alpha-cristobalite SiO2 (101) surface, single silanol coverage 4.9 /nm², reaction O-Zr(NMe2)3* + H2O → O-Zr(NMe2)2(OH)* + HNMe2 (co-reactant's ligand exchange; following O-H* + Zr(NMe2)4 → O-Zr(NMe2)3* + HNMe2; the grafted Zr is bonded to one O and one OH of the surface), 1.63 nm² surface cell
functional: HSE06-D3(BJ)//r2SCAN+rVV10
remark: r2SCAN+rVV10 missed its lab check on barriers; a barrierless path may exist; a lower path may exist; other bonds change too; the starting surface has a lower form
barrier height with respect to the start of the path: 0.12 eV
apparent activation energy (TS relative to the separated reactants): -0.85 eV
reverse activation barrier measured from the adsorbed final state: 0.51 eV

Si(100)-(2×1) slab fully H-capped at the dimers, one H per dimer atom, etch step (*Si)Si(OH)3 + H2O2(g) → *Si(OH) + Si(OH)4(g) (H2O2 breaking the last Si-Si back bond; once the site has reacted with 2 H2O), 1.18 nm² surface cell
functional: r2SCAN+rVV10
remark: this method missed its lab check on barriers; a lower path may exist
activation energy from the adsorbed state: 0.78 eV
energy of the transition state relative to the isolated reactants: 0.27 eV
reverse reaction barrier with the products still adsorbed: 6.08 eV